phonons at Γ and the response to a field (r2SCAN+rVV10) predicts that the lithium zinc indium sulfide LiZn2InS4 [I-42m] has a static permittivity entered in the AMSET transport calculation of 8.1 and an effective polar phonon frequency in energy units of 40 meV.
phonons at Γ and the response to a field (r2SCAN+rVV10) gives Mg2In2Se5 [P-3m1] a static permittivity entered in the AMSET transport calculation of 12.0 and an effective polar phonon frequency in energy units of 26 meV.
phonons at Γ and the response to a field (r2SCAN) gives the sodium aluminum selenide NaAlSe2 [I4/mcm] a static permittivity entered in the AMSET transport calculation of 12.6 and an effective polar phonon frequency in energy units of 23 meV.
phonons at Γ and the response to a field (r2SCAN+rVV10) predicts that ZnBe2Te3 [Cc] has a static permittivity entered in the AMSET transport calculation of 9.0 and an effective polar phonon frequency in energy units of 35 meV.
phonons at Γ and the response to a field (r2SCAN+rVV10) predicts that the bismuth gallium sulfide Bi4Ga2S9 [P-3c1] has a static permittivity entered in the AMSET transport calculation of 40.1 and an effective polar phonon frequency in energy units of 33 meV.
phonons at Γ and the response to a field (r2SCAN) predicts that Al2 Ge1 N4 Zn1 [I-42m] has a static permittivity entered in the AMSET transport calculation of 8.8 and an effective polar phonon frequency in energy units of 94 meV.
phonons at Γ and the response to a field (r2SCAN+rVV10) predicts that Ca3CdO4 [Cmmm] has a static permittivity entered in the AMSET transport calculation of 14.2 and an effective polar phonon frequency in energy units of 66 meV.
phonons at Γ and the response to a field (r2SCAN) predicts that the barium hafnium nitride BaHfN2 [P4/nmm] has a static permittivity entered in the AMSET transport calculation of 27.7 and an effective polar phonon frequency in energy units of 42 meV.